magnesium titanium oxide (MgTiO2) (space group #12) by r2SCAN+U -> net magnetic moment μ 0.00 μ_B/atom
calcium nickel copper phosphide (CaNiCuP2) (space group #129) by DFT-r2SCAN -> net magnetic moment μ 0.00 μ_B/atom
Mg9MnO8(AsO4)2 (space group #166) by r2SCAN+U+rVV10 -> net magnetic moment μ 0.00 μ_B/atom
In5As3Se3 (space group Pmm2) by r2SCAN+rVV10 -> net magnetic moment μ 0.00 μ_B/atom
strontium vanadium oxide (Sr5V3O13) (space group #147) by DFT-r2SCAN -> net magnetic moment μ 0.00 μ_B/atom
mercury vanadium oxide (Hg2VO3) (space group #2) by DFT-r2SCAN -> net magnetic moment μ 0.00 μ_B/atom
tin vanadium oxide (SnV2O7) (space group #205) by DFT-r2SCAN -> net magnetic moment μ 0.00 μ_B/atom
Ba-Ag-Bi compound Ba2AgBi (space group #38) by r2SCAN+rVV10 -> net magnetic moment μ 0.00 μ_B/atom
TeO2 (tellurium dioxide) (space group #205) by DFT-r2SCAN -> net magnetic moment μ 0.00 μ_B/atom
Cs4ZnSnSb2Te2 (space group Pccm) by DFT-HSE06 -> net magnetic moment μ 0.00 μ_B/atom
potassium gallium arsenide (KGaAs4) (space group #62) by DFT-r2SCAN -> net magnetic moment μ 0.00 μ_B/atom
NaFePO4 (sodium iron phosphate) (space group #14) by r2SCAN+U -> net magnetic moment μ 0.00 μ_B/atom
silver magnesium indium sulfide (AgMg2InS4) (space group #65) by r2SCAN+rVV10 -> net magnetic moment μ 0.00 μ_B/atom
Mo-Co-Ga compound MoCoGa (space group #216) by DFT-r2SCAN -> net magnetic moment μ 0.00 μ_B/atom
Cu2Hg3SiS6 (space group #19) by DFT-r2SCAN -> net magnetic moment μ 0.00 μ_B/atom
BeMo3O7 (space group P63) by r2SCANh -> net magnetic moment μ 0.00 μ_B/atom
Cu3GeS4 (space group P-43m) by r2SCAN+rVV10 -> net magnetic moment μ 0.00 μ_B/atom
barium zirconium nitride (BaZrN2) (space group #129) by B3LYP -> net magnetic moment μ 0.00 μ_B/atom
ZrTi (space group P-6m2) by DFT-r2SCAN -> net magnetic moment μ 0.04 μ_B/atom
CuAl3Se (space group R-3m) by DFT-PBEsol -> net magnetic moment μ 0.00 μ_B/atom
Heusler Rh2MnSn by DFT-r2SCAN (remark: the magnetic order is undecided) -> net magnetic moment μ 0.00 μ_B/atom; vs experimental value: saturation moment per atom 0.775 μB (Heusler, 5 K)
titanium silver carbide (Ti4Ag9C3) (space group #10) by DFT-PBEsol -> net magnetic moment μ 0.00 μ_B/atom
lanthanum indium telluride (LaInTe) (space group #129) by r2SCAN+rVV10 -> net magnetic moment μ 0.00 μ_B/atom
MnGe2O6 (space group #136) by DFT-r2SCAN -> net magnetic moment μ 0.00 μ_B/atom
La7AcO8Te2Se2 (space group #38) by r2SCAN+rVV10 -> net magnetic moment μ 0.00 μ_B/atom
aluminum tin fluoride (Al2Sn3F12) (space group #12) by DFT-r2SCAN -> net magnetic moment μ 0.00 μ_B/atom
potassium tantalum telluride (KTaTe2) (space group #194) by r2SCAN+rVV10 -> net magnetic moment μ 0.00 μ_B/atom
Ra-Pt-Cu compound Ra2Pt2Cu (space group #71) by DFT-PBEsol -> net magnetic moment μ 0.00 μ_B/atom
actinium protactinium oxide (AcPaO4) (space group #141) by DFT-r2SCAN -> net magnetic moment μ 0.00 μ_B/atom
cesium magnesium aluminum telluride (CsMg6Al5Te14) (space group #1) by DFT-r2SCAN -> net magnetic moment μ 0.00 μ_B/atom
NaTiOF3 (space group Ama2) by r2SCANh -> net magnetic moment μ 0.00 μ_B/atom
Nb3As2Te2 (space group #164) by optB86b-vdW -> net magnetic moment μ 0.00 μ_B/atom